When orthorhombic GeSn3TeSe3 (space group Amm2, no. 38) is calculated with optB88-vdW, the calculated electronic band gap is 0.00 eV.